Computed values

Task: estimate the r²SCAN result for Al$_{12}$CuNiPt$_2$ in P3m1 (under an applied pressure of 20 GPa).
Answer: volume per atom 13.5 A^3/atom

Task: estimate the MACE-MPA-0+D3(BJ) (machine-learned potential) result for In2GaAlSe6 in P-6m2.
Answer: volume per atom 24.4 A^3/atom

Q: What does GGA-PBE give for W3Ru2Si10 in C2/m?
A: The volume per atom is 13.5 A^3/atom.

Task: estimate the PET-OMat-S (machine-learned potential) result for Ni$_4$SiPd$_3$ in Pm.
Answer: volume per atom 12.6 A^3/atom

Q: What does DFT-LDA give for GaAlO3 in R-3?
A: The volume per atom is 8.9 A^3/atom.

Q: What does PBE+U give for VCrK$_2$F$_{10}$ in Pmc2$_1$?
A: The volume per atom is 15.7 A^3/atom.

Q: What does PET-OMat-S (machine-learned potential) give for Ga3Al2InSb6 in Cm?
A: The volume per atom is 24.9 A^3/atom.

Q: What does PET-OMAD-S (machine-learned potential) give for Sn$_7$Si$_3$ in Imm2 (biaxially strained by +2% in the (001) plane)?
A: The volume per atom is 24.2 A^3/atom.

Q: What does GGA-PBEsol give for Zr$_7$N$_4$O$_8$ in P$\bar{1}$?
A: The volume per atom is 12.1 A^3/atom.

Q: What does r²SCAN give for Pb$_2$SrTeO$_6$ in Fm$\bar{3}$m?
A: The volume per atom is 15.3 A^3/atom.

Task: estimate the DFT-LDA result for Ga2AlN3 in P3m1.
Answer: volume per atom 11.1 A^3/atom

Task: estimate the PET-OMat-S+D3(BJ) (machine-learned potential) result for InNbC2 in P63mc.
Answer: volume per atom 15.4 A^3/atom